Formula	Space group	System	Theory	Work function [eV]
pyrite palladium pernitride	Pa-3	(001) facet, 12.1 Å film	BLYP	4.01
Cu2 Ni1 Ti1	-	(010)-oriented film, about 8 Å thick (on the ordered crystal's own axes)	DFT-HSE06	3.96
B2 C1 Lu1	Pbam	(010) facet, 13.5 Å film	vdW-DF-C09	3.51
Hf1 N3 Nb1 Ti1	P3m1	(11-20) facet, 9.3 Å film	BLYP	2.54
C3 Mo2 Sc2	C2/m	(001) facet, 5.2 Å film	DFT (LDA)	4.16
Ga2 La1 Ni2 Sc1	P-3m1	(10-10) facet, 3.7 Å film	DFT-HSE06	4.26
Co1 Pt1	I4<sub>1</sub>/amd	(001) facet, 9.4 Å film	DFT-PBEsol	5.23
Ru3 Sc4 Si1	-	(110)-oriented film, about 9 Å thick (on the ordered crystal's own axes)	TM	4.17
Mn3 Rh1 Te8	R-3m	nanosheet, 2 layers	DFT-HSE06	5.11
Sc4 Si1 Te3	I4/mmm	(100) facet, 14.2 Å film	GAM	3.42
TaWAu	P4/nmm	(100) surface, 8.2 Å film	DFT-HSE06	4.18
Mg1 Sn1 Zr2	I4/mmm	(100) facet, 6.5 Å film	r²SCAN+D3(BJ)-ATM+SOC	3.77